[r²SCAN] Mn₂In₂N₃Cl₃ in No. 187: density of states within about 0.2 eV of the Fermi level = 0.129 states/eV per atom, spin polarisation near the Fermi level = 41.95 %, largest spin moment on one atom = 3.800 μB
[GGA-PBEsol] SnCuAg₂ in No. 31, (001) biaxial strain, ε = -1.5%: density of states within about 0.2 eV of the Fermi level = 0.260 states/eV per atom, energy relative to the unstrained cell = 3.044 meV/atom, mean in-plane stress, positive in tension = -1.814 GPa
[GGA-PBEsol] NbN in P63mc: density of states within about 0.2 eV of the Fermi level = 0.291 states/eV per atom, mean Fermi velocity = 3.309 10⁵ m/s, energy relative to the rocksalt structure = 288.5 meV/atom
[GGA-PBE] hcp Ag in No. 194, (0001) biaxial strain, ε = +1.5%: density of states within about 0.2 eV of the Fermi level = 0.288 states/eV per atom, mean Fermi velocity = 12.93 10⁵ m/s
[r²SCAN] C16 Zr2Ni in I4/mcm, +3% biaxial strain in the (001) plane: density of states within about 0.2 eV of the Fermi level = 1.065 states/eV per atom, energy relative to the unstrained cell = 19.34 meV/atom, mean in-plane stress, positive in tension = 5.473 GPa
[GGA-PBEsol] PbHfPBr, ultrathin sheet: density of states within about 0.2 eV of the Fermi level = 0.397 states/eV per atom
[TPSS] collapsed tetragonal Fe₂CaAs₂, (110) biaxial strain, ε = -2.4%: density of states within about 0.2 eV of the Fermi level = 0.491 states/eV per atom, energy relative to the unstrained cell = 12.47 meV/atom, mean in-plane stress, positive in tension = -5.363 GPa
[PW91] CoIr₂Ru₃ in No. 164, under uniaxial strain of +0.75% in the [0001] direction: density of states within about 0.2 eV of the Fermi level = 1.064 states/eV per atom, spin polarisation near the Fermi level = -9.39 %, largest spin moment on one atom = 1.353 μB